Computed values

| formula | symmetry | system | method | remark | result | expt. |
|---|---|---|---|---|---|---|
| MoCu$_{5}$(110) slab | P4/mmm, No. 123 | film thickness 7.2 Å | HSE12s | - | vacuum work function 4.18 eV | - |
| Sr$_{2}$P(001) slab | Fd$\bar{3}$m, No. 227 | film thickness 6.2 Å | r2SCAN | - | average nearest-neighbor distance 2.951 Å; z$_{max}$ − z$_{min}$ of the slab's atomic positions 3.178 Å; smallest interatomic separation 2.928 Å | - |
| NiB | Cmcm, No. 63 | - | r2SCAN | - | E$_{form}$ -0.25 eV per atom | formation enthalpy = -46.4 kJ/mol, or -0.24 eV/atom (orthorhombic, 298 K) |
| CaPd12Sn3 | P4/mmm | Pb substituting for Sn (site 2 of 2), 1 in 6 | HSE12 | - | density of states within about 0.4 eV of the Fermi energy 0.221 states/eV per atom | - |
| Zn2In3AlO8 | R-3m | Pb substituting for In, 1 in 6 | N12 | doubtful: it includes the strain energy of another functional's geometry | substitution energy 2.82 eV | - |
| Y2ZrIr3 | P63/mmc | (10-10) surface, 9.8 Å film | r²SCAN+SOC | - | vacuum work function 3.45 eV | - |
| SnO2 | P63/mmc | - | HSE12s | - | calculated energy band gap 4.04 eV | SnO2 (tetragonal, P42/mnm): band gap = 3.6 eV |
| LaZnPS | R$\bar{3}$m, No. 166 | neutral Zn$_\text{La}$ defect, 32-atom simulation cell, with respect to the elemental phases | HSE06 | doubtful: it includes the strain energy of another functional's geometry | formation enthalpy 4.93 eV | - |